| Formula | Case | Functional | Shortest nonbonded distance from adsorbate H to surface F [Å] | Largest change in Br-H bond length on adsorption [Å] |
|---|---|---|---|---|
| HBr on a fluorinated rutile GeO₂(110) slab with 5.6 terminal and 5.6 bridging F per square nanometre | 0.93 intact molecules per nm² | r2SCAN+rVV10 | 2.35 | 0.005 |